First-principles data

Compound, System, Method, Remark, Result
Ge_Ni substitutional defect in amorphous Ni50Ta50, site-averaged, RPBE on r²SCAN geometries, not checked against measurements; a learned potential made the glass; only 2 sites gave a value, E_sub with μ_Ge and μ_Ni set to the bulk elements 0.01 eV
Nb in place of one Si atom 5.4 Å below the Si-terminated C49-TiSi2(021) surface, axes a < c < b, rev-vdW-DF2, this method missed its lab check on pure metals; the real surface would probably be partly covered by its own adatoms, reaction energy ΔE for host + Nb(s) → Nb-substituted host + Si(s) 1.27 eV
single H_N substitution 2.4 Å below the N-terminated (10-11) surface of ε-TaN, -, r²SCAN+rVV10 on rescaled rev-vdW-DF2 geometries, "the same calculation in rev-vdW-DF2 missed its lab check on pure metals; metastable, as the impurity lies lower away from the site", "substitution energy (H taken from gaseous ½ H2, N returned to gaseous NH3 minus 3/2 H2) 2.59 eV; energy of the impurity at this site relative to the same kind of site 4.8 Å deep (negative means more stable here) -0.51 eV"
one platinum atom incorporated on the zirconium sublattice of ZrSi2 at 4.6 Å below the silicon-terminated (021) face, "cell axes ordered c < a < b, Pt displaced from the lattice site after relaxation", RPBE on rescaled rev-vdW-DF2 geometries, the same calculation in rev-vdW-DF2 missed its lab check on pure metals, reaction energy ΔE for host + Pt(s) → Pt-substituted host + Zr(s) 2.56 eV
H in place of one Ru atom 0.8 Å below the stepped Ru(10-15) surface, "H sits at the side of the vacancy, whose formation is included", RPBE on rescaled rev-vdW-DF2 geometries, "the same calculation in rev-vdW-DF2 missed its lab check on pure metals; metastable, as the impurity lies lower away from the site", "E_f(H_Ru) with μ_H = ½ E(H2, g) and μ_Ru from bulk Ru 1.09 eV; energy of the impurity at this site relative to the same kind of site 3.9 Å deep (negative means more stable here) -1.36 eV"
one magnesium atom incorporated on the titanium sublattice of Ti5Si3 at 5.1 Å below the Si/Ti-terminated (0001) face, -, BEEF-vdW on rescaled rev-vdW-DF2 geometries, the same calculation in rev-vdW-DF2 missed its lab check on pure metals, reaction energy ΔE for host + Mg(s) → Mg-substituted host + Ti(s) 1.39 eV
substitutional Sc impurity at a lattice site 1.2 Å beneath the (110) surface of Cu, -, RPBE on rescaled rev-vdW-DF2 geometries, the same calculation in rev-vdW-DF2 missed its lab check on pure metals, reaction energy ΔE for host + Sc(s) → Sc-substituted host + Cu(s) -0.37 eV; energy of the impurity at this site relative to the same kind of site 3.7 Å deep (negative means more stable here) -0.25 eV
Al-terminated θ-CuAl2(001) with one Cu atom 1.0 Å below the surface replaced by Pd, -, BEEF-vdW on rescaled rev-vdW-DF2 geometries, the same calculation in rev-vdW-DF2 missed its lab check on pure metals, reaction energy ΔE for host + Pd(s) → Pd-substituted host + Cu(s) -1.29 eV; energy of the impurity at this site relative to the same kind of site 3.5 Å deep (negative means more stable here) -0.17 eV